intermetallic Ca3Cu4Ga4 (100) surface (space group I-43m, cubic), 11.2-Å-thick slab by r2SCAN+D4 => density of states within about 0.2 eV of the Fermi energy 0.626 states/eV per atom
intermetallic Rh7In3 (110) surface (space group C2/m, monoclinic), 7.7-Å-thick slab by hybrid DFT (HSE06) => density of states within about 0.2 eV of the Fermi energy 0.459 states/eV per atom
intermetallic TaNb2W2Mo, (100)-cut slab, slab thickness of about 10 Å, surface indexed in the ordered cell by EV93 => density of states within about 0.2 eV of the Fermi energy 1.244 states/eV per atom
yttrium scandium antimonide (Y4ScSb5) (space group I4/m, tetragonal) by DFT-PBEsol => density of states within about 0.2 eV of the Fermi energy 0.161 states/eV per atom, G_H 37.01 GPa, Hill-averaged Young's modulus 93.69 GPa, C11 145.8 GPa, C12 36.16 GPa, C13 18.32 GPa
intermetallic NbCoAl (010) surface (space group Pnma, orthorhombic), 7.7-Å-thick slab by MS0 => density of states within about 0.2 eV of the Fermi energy 0.677 states/eV per atom
intermetallic Ta5Mo4Ni (space group P4/mmm, tetragonal) by vdW-DF-cx => density of states within about 0.2 eV of the Fermi energy 0.801 states/eV per atom
intermetallic La2InGa (110) surface (space group Fm-3m, cubic), 10.8-Å-thick slab by DFT-PBEsol => density of states within about 0.2 eV of the Fermi energy 0.798 states/eV per atom
intermetallic ScAu4 (space group I4/m, tetragonal) by r2SCAN+SOC => density of states within about 0.2 eV of the Fermi energy 0.270 states/eV per atom